First-principles data

PBEsol at r²SCAN's lattice gives an Al–Zr defect pair (Al_{Y}–Zr_{Y}) in cubic yttrium sesquioxide (C1 geometry, q = -1) (remark: the structure may be metastable in r2SCAN) an average distance between the defect Al atom and 3 neighboring O atoms of 1.861 Å.

r2SCAN gives an Al–Ga defect pair (Al_{Ga}–Ga_{i}) in beta-gallium sesquioxide [C2/m, monoclinic] (q = +1, 4-coordinate Ga site, point group Cs) (remark: the structure may be metastable in r2SCAN) an average distance between the defect Al atom and 3 neighboring O atoms of 1.740 Å and a total magnetic moment (spin contribution) of 0 μ_B.